Computed values

Calculations on Ge2S3Sc5 (space group Cmmm) with r2SCAN yield a mass density of 4.23 g/cm^3, an energy relative to competing phases of 51 meV atom⁻¹, a cohesive energy of the solid of 5.30 eV atom⁻¹ and a DOS at the Fermi level of 0.45 per eV per atom.
Calculations on KGdO2 (space group R-3m) with r2SCAN yield a mass density of 5.70 g/cm^3, an energy relative to competing phases of -153 meV atom⁻¹ and a cohesive energy of the solid of 5.56 eV atom⁻¹. In the lab, KGdO2 (R-3m) shows a density of 5.73 g/cm³ (α-NaFeO2 type, X-ray density).